Simulation summary

Formula  Symmetry  Case  Method  Electronic density of states near the Fermi level (within about 0.4 eV) [states/eV per atom]
monoclinic HgPb3Sn2Te6  Pm, monoclinic  point defect Al_Pb (site 2 of 3), 1 out of 6  LDA  0.271
orthorhombic Ag3CaSr  Cmcm, orthorhombic  point defect Cd_Ca, 1 out of 6  PBEsol  0.438